DFT results

| Crystal | Case | Method | Remark | Core-level Zn 2p3/2 binding-energy shift (relative to the substrate's own line) [eV] |
|---|---|---|---|---|
| ZnO(0001) (wurtzite, hydroxylated, 5.6 bridging OH/nm²) | surface Zn atom (bonded to 4 O, and to O of the adsorbate; 1.1 Å below the adsorbate-free surface's top heavy atom; one of 2 alike) beside the adsorbed product of the step OH* + EtOH → OEt* + H2O, areal coverage of 0.92 per square nanometer | HSE06 ΔSCF on r2SCAN+rVV10 geometries | the slab has an unscreened polarization field; the slab's own field lowers the top's lines by roughly 0.2 eV against the substrate's; the product may have lower forms | 0.50 |